compound & space group & system & functional & remark & result & measured \\
\hline
RhPdCuIn & F-43m & neutral Pd vacancy, 32-atom cell & DFT-PBEsol & - & electronic density of states near the Fermi level (within about 0.4 eV) 0.387 states/eV per atom & - \\
ordered Mg$_{0.2}$Zn$_{0.8}$Rh & P4/mmm & (110) surface plane, 6.4 Å thick layer & BLYP & - & work function φ 4.12 eV & - \\
BaInPt$_4$ & F$\bar{4}$3m & $\mathrm{Eu_{Ba}}$, 1 out of 4 & mBEEF & - & electronic density of states near the Fermi level (within about 0.4 eV) 0.604 states/eV per atom; spin polarization ratio near the Fermi energy 41.83 %; total spin moment m$_s$ of the cell 6.588 μB; largest atomic spin magnetic moment 6.554 μB & - \\
CaLi$_2$S$_6$Y$_3$ & C2/m & - & DFT-PBEsol & - & volume per atom 20.2 Å^3/atom & - \\
ordered YSc$_{0.75}$In$_{0.25}$N$_2$ & Imm2 & - & DFT-HSE06 & - & theoretical maximum gap around the Fermi energy 1.295 eV; theoretical HOMO-LUMO gap 1.295 eV & - \\
CdK$_2$S$_4$Sn & C2 & (100) surface plane, 7.1 Å thick layer & DFT-PBEsol & - & E$_{surf}$ 0.24 J/m^2 & - \\
HgSe & Pmn2$_1$ & (100) surface plane, 15.8 Å thick layer & PBEsol+D3(BJ) & - & E$_{vac}$ − E$_{VBM}$ 5.01 eV & HgSe (F-43m): ionisation energy 5.8 eV (photoelectric threshold) \\
HfSe$_3$Tl$_2$ & P2$_1$/m & 2D sheet, number of layers: 2 & HISS+SOC & - & E$_{vac}$ − E$_{VBM}$ 4.38 eV & - \\
NTiZr$_2$ & P6$_3$/mmc & (10$\bar{1}$0) surface plane, 11.0 Å thick layer & DFT (LDA) & - & work function φ 3.64 eV & - \\
SrAu2SiSe4 & I222 & (010) surface, 11.6 Å film & HISS & doubtful: it includes the strain energy of another functional's geometry & E$_{surf}$ 0.38 J/m^2 & - \\
Mo$_{13}$Nb$_3$ & Pm$\bar{3}$m & neutral $\mathrm{V_{Nb}}$, 32-atom host supercell, Mo-rich regime & vdW-DF2 & doubtful: it includes the strain energy of another functional's geometry & energy of formation 2.39 eV & - \\
hexagonal Si$_3$Ti$_5$ & - & $\mathrm{W_{Ti}}$ (8-fold site), 1 out of 20 & DFT-HSE06 & - & electronic density of states near the Fermi level (within about 0.4 eV) 0.420 states/eV per atom & - \\